Ru2GeSi (P21), (100) surface, 9.6 Å film
functional: DFT-PBE
mean distance to the nearest neighbour: 2.449 Å
distance between the film's outermost nuclei: 8.155 Å
shortest distance between two atoms: 2.392 Å

HgPBr (Cm), nanosheet, 2 layers
functional: PBE+D3(BJ)
mean distance to the nearest neighbour: 2.380 Å
height between the outermost atoms: 7.662 Å
mean spacing of the layers: 5.144 Å

TlI, (110) film, about 15 Å thick, with K for the outermost Tl
functional: DFT-PBEsol
mean distance to the nearest neighbour: 3.559 Å
height between the outermost atoms: 11.88 Å
distance from a replaced site to the nearest atom of the rest of the film: 3.523 Å

3R-TaS2 (R3m), nanosheet, 2 layers
functional: PBE+D3(BJ)
mean distance to the nearest neighbour: 2.470 Å
height between the outermost atoms: 9.122 Å
mean spacing of the layers: 5.979 Å

Ag2CuSn (Pmmn), (100) surface, 7.1 Å film
functional: DFT-PBE
mean distance to the nearest neighbour: 2.859 Å
distance between the film's outermost nuclei: 5.036 Å
shortest distance between two atoms: 2.796 Å

Ti2ZnSn (110) surface (Pmmm), 9.5 Å film
functional: DFT-PBEsol
mean distance to the nearest neighbour: 2.774 Å
distance between the film's outermost nuclei: 7.901 Å
shortest distance between two atoms: 2.735 Å

IrNiSi2 (100) surface (Pmn2_1), 3.5 Å film
functional: DFT-PBE
mean distance to the nearest neighbour: 2.245 Å
distance between the film's outermost nuclei: 1.816 Å
shortest distance between two atoms: 2.222 Å

Pb2SnS2Se (P3m1), (11-20) surface, 8.5 Å film
functional: DFT-PBE
mean distance to the nearest neighbour: 2.730 Å
distance between the film's outermost nuclei: 6.579 Å
shortest distance between two atoms: 2.633 Å

CuSnO2 (P4mm), nanosheet, 2 layers
functional: PBE+D3(BJ)
mean distance to the nearest neighbour: 2.023 Å
height between the outermost atoms: 5.936 Å
mean spacing of the layers: 4.382 Å

YCu (Pm-3m), (110) surface, 12.1 Å film
functional: DFT-PBEsol
mean distance to the nearest neighbour: 2.859 Å
distance between the film's outermost nuclei: 9.774 Å
shortest distance between two atoms: 2.794 Å

HfWO4 (010) surface (Cmmm), 7.0 Å film
functional: DFT-PBE
mean distance to the nearest neighbour: 1.980 Å
distance between the film's outermost nuclei: 6.324 Å
shortest distance between two atoms: 1.908 Å

ordered TiGe0.5Si1.5 (100) surface (C2), 8.4 Å film
functional: DFT-PBEsol
mean distance to the nearest neighbour: 2.540 Å
distance between the film's outermost nuclei: 6.479 Å
shortest distance between two atoms: 2.493 Å

Co2GeS2Se (001) surface (P2_1), 16.6 Å film
functional: DFT-PBEsol
mean distance to the nearest neighbour: 2.222 Å
distance between the film's outermost nuclei: 15.32 Å
shortest distance between two atoms: 2.088 Å

Bi, (0001)-oriented slab, about 8 Å thick, with Sn for the outermost Bi
functional: DFT-PBEsol
mean distance to the nearest neighbour: 2.954 Å
height between the outermost atoms: 5.281 Å
distance from a replaced site to the nearest atom of the rest of the film: 2.954 Å

LaIrSi3 (I4mm), (100) surface, 8.6 Å film
functional: DFT-PBE
mean distance to the nearest neighbour: 2.533 Å
distance between the film's outermost nuclei: 6.505 Å
shortest distance between two atoms: 2.321 Å

hexagonal Y2O2S (P-3m1), (11-20) surface, 3.8 Å film
functional: DFT-PBE
mean distance to the nearest neighbour: 2.230 Å
distance between the film's outermost nuclei: 2.103 Å
shortest distance between two atoms: 2.095 Å

thortveitite-type Y2Si2O7 (110) surface, 5.4 Å film
functional: DFT-PBEsol
mean distance to the nearest neighbour: 1.734 Å
distance between the film's outermost nuclei: 4.143 Å
shortest distance between two atoms: 1.622 Å

ordered Sc0.5In0.5N (110) surface (P4/mmm), 9.1 Å film
functional: DFT-PBEsol
mean distance to the nearest neighbour: 2.212 Å
distance between the film's outermost nuclei: 6.943 Å
shortest distance between two atoms: 2.139 Å

Hf2Mo2CN (100) surface (Cmmm), 10.4 Å film
functional: DFT-PBEsol
mean distance to the nearest neighbour: 2.113 Å
distance between the film's outermost nuclei: 9.493 Å
shortest distance between two atoms: 1.993 Å

WMoS2Se2 (Cm), sheet, 2 layers
functional: PBE+D3(BJ)
mean distance to the nearest neighbour: 2.444 Å
height between the outermost atoms: 9.772 Å
mean spacing of the layers: 6.249 Å

Ba2SnO4 (001) surface (I4/mmm), 13.4 Å film
functional: DFT-PBE
mean distance to the nearest neighbour: 2.285 Å
distance between the film's outermost nuclei: 10.87 Å
shortest distance between two atoms: 2.067 Å

Pt2Rh (0001) surface (P-3m1), 13.6 Å film
functional: DFT-PBE
mean distance to the nearest neighbour: 2.740 Å
distance between the film's outermost nuclei: 11.24 Å
shortest distance between two atoms: 2.730 Å

PtNiGeSi (100) surface (Pmn2_1), 5.4 Å film
functional: DFT-PBE
mean distance to the nearest neighbour: 2.346 Å
distance between the film's outermost nuclei: 3.541 Å
shortest distance between two atoms: 2.292 Å

SrCuSb (11-20) surface (P6_3/mmc), 8.9 Å film
functional: DFT-PBEsol
mean distance to the nearest neighbour: 2.730 Å
distance between the film's outermost nuclei: 6.896 Å
shortest distance between two atoms: 2.478 Å

BaGe3 (10-11) surface (P6_3/mmc), 7.7 Å film
functional: DFT-PBEsol
mean distance to the nearest neighbour: 2.790 Å
distance between the film's outermost nuclei: 6.444 Å
shortest distance between two atoms: 2.543 Å

B20 MnSi (001) surface (P2_13), 6.7 Å film
functional: DFT-PBEsol
mean distance to the nearest neighbour: 2.325 Å
distance between the film's outermost nuclei: 5.268 Å
shortest distance between two atoms: 2.304 Å

WC-type VN (11-20) surface, 5.5 Å film
functional: DFT-PBE
mean distance to the nearest neighbour: 1.960 Å
distance between the film's outermost nuclei: 3.902 Å
shortest distance between two atoms: 1.901 Å

SrSi2 (P-3m1), (11-20) surface, 4.0 Å film
functional: DFT-PBEsol
mean distance to the nearest neighbour: 2.663 Å
distance between the film's outermost nuclei: 2.046 Å
shortest distance between two atoms: 2.299 Å

Ta (Im-3m), (111) surface, 4.8 Å film
functional: DFT-PBE
mean distance to the nearest neighbour: 2.607 Å
distance between the film's outermost nuclei: 3.366 Å
shortest distance between two atoms: 2.548 Å

1T-HfS2 (P-3m1), nanosheet, 2 layers
functional: PBE+D3(BJ)
mean distance to the nearest neighbour: 2.544 Å
height between the outermost atoms: 8.715 Å
mean spacing of the layers: 5.796 Å

ZrPtSi2 (100) surface (Pmn2_1), 8.1 Å film
functional: DFT-PBEsol
mean distance to the nearest neighbour: 2.525 Å
distance between the film's outermost nuclei: 6.266 Å
shortest distance between two atoms: 2.451 Å

Sc2Pt3Si2, (010) film, about 13 Å thick, with Y for the outermost Sc
functional: DFT-PBEsol
mean distance to the nearest neighbour: 2.524 Å
height between the outermost atoms: 11.67 Å
distance from a replaced site to the nearest atom of the rest of the film: 2.863 Å